crystal	space group	functional	result
monoclinic Ga$_3$Mn$_4$Zr$_2$C$_3$	C2/c, No. 15	r2SCAN meta-GGA	average Bader volume of Zr 13.5 Å³; average Bader volume of Mn 10.3 Å³; average Bader volume of Ga 17.2 Å³; average Bader volume of C 10.7 Å³
orthorhombic Au$_3$Ca$_2$P	Pmm2, No. 25	r2SCAN meta-GGA	average Bader volume of Ca 13.7 Å³; average Bader volume of Au 27.6 Å³; average Bader volume of P 22.6 Å³
tetragonal IrTa$_2$Ti	P4$_2$/mmc, No. 131	r2SCAN meta-GGA	average Bader volume of Ti 10.8 Å³; average Bader volume of Ta 15.4 Å³; average Bader volume of Ir 24.6 Å³
orthorhombic ordered Ba$_{0.5}$Sr$_{0.5}$NiAs$_2$	Amm2, No. 38	r2SCAN meta-GGA	average Bader volume of Ba 24.2 Å³; average Bader volume of Sr 18.4 Å³; average Bader volume of Ni 13.9 Å³; average Bader volume of As 24.1 Å³
Ba4PtAg3	Pmm2	r2SCAN meta-GGA	average Bader volume of Ba 32.0 Å³; average Bader volume of Pt 37.2 Å³; average Bader volume of Ag 36.6 Å³
orthorhombic VBaOF$_4$	Fdd2, No. 43	r2SCAN+U	average Bader volume of Ba 23.6 Å³; average Bader volume of V 7.0 Å³; average Bader volume of O 15.1 Å³; average Bader volume of F 13.6 Å³
tetragonal CuPt$_3$Zr$_2$Si$_4$	P$\bar{4}$m2, No. 115	r2SCAN meta-GGA	average Bader volume of Zr 14.2 Å³; average Bader volume of Pt 23.7 Å³; average Bader volume of Cu 11.9 Å³; average Bader volume of Si 11.6 Å³
Sr2Mg(OH)6	P21/c	r2SCAN meta-GGA	average Bader volume of Sr 16.3 Å³; average Bader volume of Mg 4.7 Å³; average Bader volume of O 15.4 Å³; average Bader volume of H 2.2 Å³
monoclinic OsBr$_6$F$_2$	P2$_1$/c, No. 14	r2SCAN+rVV10	average Bader volume of Os 14.2 Å³; average Bader volume of Br 31.8 Å³; average Bader volume of F 16.0 Å³
monoclinic Rh$_2$BaAs$_2$	C2/c, No. 15	r2SCAN meta-GGA	average Bader volume of Ba 27.3 Å³; average Bader volume of Rh 20.6 Å³; average Bader volume of As 21.1 Å³
orthorhombic RuTaS$_4$	Amm2, No. 38	r2SCAN+rVV10	average Bader volume of Ru 13.7 Å³; average Bader volume of Ta 11.8 Å³; average Bader volume of S 21.5 Å³
triclinic C$_{15}$H$_{14}$N$_4$O	P$\bar{1}$, No. 2	r2SCAN+rVV10	average Bader volume of C 9.5 Å³; average Bader volume of H 5.7 Å³; average Bader volume of O 13.4 Å³; average Bader volume of N 16.8 Å³
valentinite (Sb$_2$O$_3$)	-	r2SCAN meta-GGA	average Bader volume of Sb 21.4 Å³; average Bader volume of O 14.3 Å³
orthorhombic Cr$_2$MnAsO$_8$	Cmmm, No. 65	r2SCAN+U	average Bader volume of Mn 6.7 Å³; average Bader volume of Cr 7.0 Å³; average Bader volume of As 5.9 Å³; average Bader volume of O 10.8 Å³
trigonal IrSHSe	P3m1, No. 156	r2SCAN+rVV10	average Bader volume of Ir 17.3 Å³; average Bader volume of H 5.6 Å³; average Bader volume of Se 24.8 Å³; average Bader volume of S 18.0 Å³
orthorhombic Mn$_2$YAsN	Cmcm, No. 63	r2SCAN meta-GGA	average Bader volume of Y 14.5 Å³; average Bader volume of Mn 12.2 Å³; average Bader volume of As 22.1 Å³; average Bader volume of N 14.2 Å³